Crystal  System  Functional  Remark  ΔE_ads relative to the clean surface (positive = weaker adsorption) [eV]
Al(CH3)2 adsorbed on Al/Ni-terminated NiAl(110) precovered with 8.5 CO per nm²  0.94 nm² cell  r²SCAN+rVV10//rev-vdW-DF2  the same calculation in rev-vdW-DF2 missed its lab check on clean surfaces; it binds differently on the clean surface  0.40
RuCl2(CO) adsorbed on O-precovered Ru(0001) with 9.8 O atoms per nm²  slab cell with a surface area of 1.02 nm²  RPBE//rev-vdW-DF2  the same calculation in rev-vdW-DF2 missed its lab check on clean surfaces; the layer rearranges into a higher form than its reference, and a lower one may exist; an adsorbed state may be short-lived  1.84
Mo(N(CH3)2)4 adsorbed on Mo(110) precovered with 11.4 H per nm²  slab cell with a surface area of 1.75 nm²  RPBE//rev-vdW-DF2  the same calculation in rev-vdW-DF2 missed its lab check on clean surfaces; an adsorbed state may be short-lived  0.90
H2 adsorbed on Cl-precovered Rh(111) with 4.0 Cl atoms per nm²  slab cell with a surface area of 1.01 nm²  rev-vdW-DF2  this method missed its lab check on clean surfaces; it may split as it lands  0.13
CH3 adsorbed on Si-terminated IrSi(011) (axes b < a < c) precovered with 3.2 (Cp) per nm²  slab cell with a surface area of 1.57 nm²  r²SCAN+rVV10//rev-vdW-DF2  the same calculation in rev-vdW-DF2 missed its lab check on clean surfaces; the clean surface's cell may differ in width  0.70
SiH4(ads) on TiSi2(111) (C54 phase, Si-terminated, precovered with CH3CH(CH3)O at 4.4 × 10¹⁴ cm⁻²)  slab cell with a surface area of 1.36 nm²  rev-vdW-DF2  this method missed its lab check on clean surfaces; the surface itself rearranges; the layer rearranges into a lower form than its reference; an adsorbed state may be short-lived; it may split as it lands; a pose with a barely broken bond is lower; the search may have missed a lower arrangement of the layer  0.04
Ir(MeCp)(chd) adsorbed on Ir(111) precovered with 5.6 CO per nm²  1.61 nm² cell, chd: 1,3-cyclohexadiene  optB88-vdW//rev-vdW-DF2  the same calculation in rev-vdW-DF2 missed its lab check on clean surfaces; includes a transfer of charge that depends on the cell, and is probably overstated; it binds differently on the clean surface  0.03
RuCp2 adsorbed on Al-terminated RuAl(100) precovered with 22.3 Ru per nm²  1.61 nm² cell  rev-vdW-DF2  this method missed its lab check on clean surfaces; it may split as it lands; the search may have missed a lower arrangement of the layer; it binds differently on the clean surface  -5.31
SiH3SiH2 adsorbed on the Si-terminated CoSi2(111) surface precovered with 16.1 Si atoms/nm²  slab cell with a surface area of 1.12 nm²  rev-vdW-DF2  this method missed its lab check on clean surfaces; a bond is so stretched that an adsorbate may be little more than its pieces  0.53
Co(Me-amd)2 adsorbed on Co/Si-terminated CoSi(100) precovered with 6.4 Cl per nm²  1.56 nm² cell, Me-amd: N,N'-dimethylacetamidinate  rev-vdW-DF2  this method missed its lab check on clean surfaces; it binds differently on the clean surface  2.30
Al(C2H5)3 adsorbed on Al-terminated θ-CuAl2(001) precovered with 1.1 dmap per nm²  1.83 nm² cell, dmap: 1-dimethylamino-2-propoxide  r²SCAN+rVV10//rev-vdW-DF2  the same calculation in rev-vdW-DF2 missed its lab check on clean surfaces; it may split as it lands; the clean surface's cell may differ in width  0.04